DFT results

Within HSE06, Al on Zn's site next to a vacancy of In in InGaZnO4 (P2/m) (Ga and Zn ordered in rows, charge -1, spin 1/2, on the In site with 6 O at a mean 2.19 Å, about Cs symmetry, nucleus: In with 6 O at 2.11 to 2.29 Å, 3.97 Å from the atom with the most spin, mean of 2 alike) (remark: the isotropic part lacks core polarization) is found to have a Fermi contact hyperfine parameter a of ¹¹⁵In of -2.90 MHz and a b(¹¹⁵In) (A∥ = a + 2b) of 0.25 MHz.
Within HSE06, Na on In's site in bixbyite In2O3 (Ia-3) (charge -1, spin 1/2, on the In site with 6 O at a mean 2.18 Å, about C1 symmetry, nucleus: In with 6 O at 2.08 to 2.40 Å, 2.4 Å from the atom with the most spin) (remark: this charge is never the stable one; the isotropic part lacks core polarization) is found to have a Fermi contact hyperfine parameter a of ¹¹⁵In of -218 MHz and a b(¹¹⁵In) (A∥ = a + 2b) of 2.96 MHz.